compound, system, method, remark, result
silicon-rich hydrogenated amorphous silicon nitride (SiN:H) with 13% H (modelled as Si52N56H16), "reaction Si-N + H2O → Si-OH + H-N of one molecule with one Si-N bond, at one 1.73 Å bond picked as typical, with the attacked Si bonded to 1 H, 2 N and 1 Si, and the leaving N to 3 Si at angles of 108° and 127° to the bond", r2SCAN+rVV10, the glass is a bond-switching model; other bonds change too, zero-point shift in the energy of the molecular precursor state at the bond (free gas and empty glass as reference) 0.12 eV
glassy Al₂O₃, "reaction Al-O + H2O → Al-OH + H-O of one molecule with one Al-O bond, attack on Al bonded to 4 O, cleaving one typical 1.79 Å bond to O that links 3 Al, at 125° and 134° to that bond", r2SCAN+rVV10, a learned potential made the glass; other bonds change too, zero-point shift in the energy of the molecular precursor state at the bond (free gas and empty glass as reference) 0.12 eV
7 at.% F-doped silica glass (SiOF) modeled as Si₃₆F₈O₆₈, "reaction Si-F + HBr → Si-Br + HF of one molecule with one Si-F bond, at one 1.58 Å Si–F bond selected for a low product energy, attacked Si coordinated by 1 F and 3 O, leaving F by 1 Si", r2SCAN+rVV10, the glass is a bond-switching model, "zero-point shift in the energy of the molecular precursor state at the bond (free gas and empty glass as reference) 0.03 eV; ΔZPE‡ relative to the separated gas molecule and glass host -0.02 eV; reaction zero-point correction ΔZPE (vs. free gas and empty glass, by-product outgassed) 0.04 eV"
Si₄₀C₄₄H₆₀ model of a-SiC:H at 42 at% H, "reaction Si-CH3 + NH3 → Si-NH2 + CH4 of one molecule with one Si-CH3 bond, single typical site, bond length 1.88 Å, first shell of target Si: 4 C, of leaving C: 3 H and 1 Si, angles to the bond at C: 106°, 108°, 120°", r2SCAN+rVV10, the glass is a bond-switching model, "zero-point shift in the energy of the molecular precursor state at the bond (free gas and empty glass as reference) 0.11 eV; ΔZPE‡ relative to the separated gas molecule and glass host -0.01 eV; reaction zero-point correction ΔZPE (vs. free gas and empty glass, by-product outgassed) -0.02 eV"
"a-SiCN:H (21 at.% H, Si₄₆N₃₂C₂₆H₂₈)", "reaction Si-N + NH3 → Si-NH2 + H-N of one molecule with one Si-N bond, at one 1.79 Å bond picked for a low transition state and for a low product, with the attacked Si bonded to 1 H and 3 N, and the leaving N to 3 Si at angles of 89° and 120° to the bond", r2SCAN+rVV10, the glass is a bond-switching model; this glass's gap and easiest reactions may be those of defects, zero-point shift in the energy of the molecular precursor state at the bond (free gas and empty glass as reference) 0.12 eV
amorphous Al2SiO5, "reaction Al-O + H2O → Al-OH + H-O of one molecule with one Al-O bond, at one 1.81 Å bond picked as typical, with the attacked Al bonded to 4 O, and the leaving O to 3 Al at angles of 110° and 115° to the bond", r2SCAN+rVV10, a learned potential made the glass; other bonds change too, zero-point shift in the energy of the molecular precursor state at the bond (free gas and empty glass as reference) 0.14 eV
glassy Si₂N₂O, "reaction Si-N + HBr → Si-Br + H-N of one molecule with one Si-N bond, one reaction site chosen for its low-lying saddle point, scissile bond 1.73 Å, target Si with a first shell of 1 O and 3 N, leaving N shared by 3 Si at 93° and 156° to the scissile bond", r2SCAN+rVV10, a learned potential made the glass, zero-point shift in the energy of the molecular precursor state at the bond (free gas and empty glass as reference) 0.06 eV
organosilicate glass (SiCOH) with CH2 as a quarter of its bridges (modelled as Si32C16O48H32), "reaction Si-O + H2O → Si-OH + H-O of one molecule with one Si-O bond, at one 1.62 Å bond picked for a low product, with the attacked Si bonded to 4 O, and the leaving O to 2 Si at an angle of 162° to the bond", r2SCAN+rVV10, the glass is a bond-switching model, zero-point shift in the energy of the molecular precursor state at the bond (free gas and empty glass as reference) 0.09 eV; ΔZPE‡ relative to the separated gas molecule and glass host 0.00 eV; ZPVE contribution to the reaction energy ΔE_r (w.r.t. the gas-phase reactant and guest-free glass) 0.11 eV
amorphous Si4O5N2, "reaction Si-O + NH3 → Si-NH2 + H-O of one molecule with one Si-O bond, at one 1.61 Å bond picked as typical, with the attacked Si bonded to 3 O and 1 N, and the leaving O to 2 Si at an angle of 131° to the bond", r2SCAN+rVV10, a learned potential made the glass, zero-point shift in the energy of the molecular precursor state at the bond (free gas and empty glass as reference) 0.19 eV
amorphous SiO₂ containing one OH for every six silicon atoms (simulated as Si₃₆O₇₅H₆), "reaction Si-O + NH3 → Si-NH2 + H-O of one molecule with one Si-O bond, for cleavage of one 1.63 Å bond selected for a low transition-state energy, where the attacked Si has 4 O neighbors and the departing O has 2 Si neighbors, with an Si–O–Si angle of 138°", r2SCAN+rVV10, the glass is a bond-switching model, zero-point shift in the energy of the molecular precursor state at the bond (free gas and empty glass as reference) 0.13 eV; ZPVE contribution to the reaction energy ΔE_r (w.r.t. the gas-phase reactant and guest-free glass) 0.08 eV
glassy SrTiO₃, "reaction Ti-O + H2O → Ti-OH + H-O of one molecule with one Ti-O bond, for cleavage of one typical 1.83 Å bond between the Ti under attack (bound to 5 O) and the departing O (bound to 2 Ti and 2 Sr, at 90°, 94° and 129° to that bond)", r2SCAN+rVV10, a learned potential made the glass; other bonds change too, zero-point shift in the energy of the molecular precursor state at the bond (free gas and empty glass as reference) 0.11 eV
amorphous Zn2SiO4, "reaction Si-O + H2O → Si-OH + H-O of one molecule with one Si-O bond, at one 1.66 Å bond picked as typical, with the attacked Si bonded to 4 O, and the leaving O to 2 Si and 1 Zn at angles of 120° and 121° to the bond", r2SCAN+rVV10, a learned potential made the glass; other bonds change too; includes a lasting rearrangement of the glass, zero-point shift in the energy of the molecular precursor state at the bond (free gas and empty glass as reference) 0.13 eV; ZPVE contribution to the reaction energy ΔE_r (w.r.t. the gas-phase reactant and guest-free glass) 0.08 eV
Si₄₀O₄₀N₁₈C₁₀H₁₄ model of amorphous SiOCN with 11 at.% hydrogen, "reaction Si-O + H2O → Si-OH + H-O of one molecule with one Si-O bond, one site picked for a low-lying TS, d(Si–O) = 1.65 Å, ∠Si–O–Si = 134°, attacked Si bound to 2 O + 2 N, leaving O to 2 Si", r2SCAN+rVV10, the glass is a bond-switching model, zero-point shift in the energy of the molecular precursor state at the bond (free gas and empty glass as reference) 0.08 eV; ΔZPE‡ relative to the separated gas molecule and glass host 0.01 eV; ZPVE contribution to the reaction energy ΔE_r (w.r.t. the gas-phase reactant and guest-free glass) 0.11 eV
OSG network (SiCOH) of composition Si₂₂C₂₂O₃₃H₆₆ with as many CH3 groups as silicon atoms, "reaction Si-O + HF → Si-F + H-O of one molecule with one Si-O bond, attack at the Si of one SiO3C1 unit, 1.63 Å bond taken as typical, leaving O shared by 2 Si with a bridging angle of 133°", r2SCAN+rVV10, the glass is a bond-switching model, zero-point shift in the energy of the molecular precursor state at the bond (free gas and empty glass as reference) 0.07 eV; ΔZPE‡ relative to the separated gas molecule and glass host 0.02 eV; ZPVE contribution to the reaction energy ΔE_r (w.r.t. the gas-phase reactant and guest-free glass) 0.09 eV
"a-SiCN:H (39 at.% H, Si₃₆N₂₂C₂₈H₅₄)", "reaction Si-H + H2 → Si-H + H2 of one molecule with one Si-H bond, at a representative 1.48 Å Si–H bond, with the attacked Si coordinated by 1 H, 1 N and 2 C, and the leaving H by 1 Si", r2SCAN+rVV10, the glass is a bond-switching model, zero-point shift in the energy of the molecular precursor state at the bond (free gas and empty glass as reference) 0.05 eV
organosilicate glass (SiCOH) with two methyl groups to three Si (modelled as Si27C18O45H54), "reaction Si-CH3 + H2 → Si-H + CH4 of one molecule with one Si-CH3 bond, at one 1.83 Å bond picked as typical, with the attacked Si bonded to 3 O and 1 C, and the leaving C to 3 H and 1 Si at angles of 109°, 110° and 113° to the bond", r2SCAN+rVV10, the glass is a bond-switching model, "zero-point shift in the energy of the molecular precursor state at the bond (free gas and empty glass as reference) 0.03 eV; reaction zero-point correction ΔZPE (vs. free gas and empty glass, by-product outgassed) 0.19 eV"